Simulation summary

Calculations on NiPtAuZn in #123 (2/2 superlattice) with AM05 yield a magnetic moment per atom of 0.10 Bohr magnetons per atom.
Calculations on Gd2MoO2 in #139 with DFT (r2SCAN) yield a magnetic moment per atom of 3.60 Bohr magnetons per atom.